Computed values

An Al–Al defect pair (Al_Zr–Al_Zr) in ordered Hf0.5Zr0.5O2 in Pc (polar orthorhombic phase, Hf and Zr in alternate (001) planes, charge -1, spin 1/2, about C1 symmetry, nucleus: Hf with 7 O at 2.06 to 2.33 Å, 3.48 Å from the atom with the most spin) was studied in DD-PBE0 on HSE06 geometries (remark: this charge is never the stable one), where its Voronoi spin population of the atom equals 0.000 electrons.
Within r2SCAN on HSE06 geometries, Rh on Ti's site in tetragonal SrTiO3 in I4/mcm (charge 0, spin 1/2, about C1 symmetry, nucleus: Ti with 6 O at 1.87 to 2.04 Å, 3.95 Å from the atom with the most spin) (remark: some of the distortion may be the host's own) is found to have a Voronoi spin population of the atom of -0.003 electrons.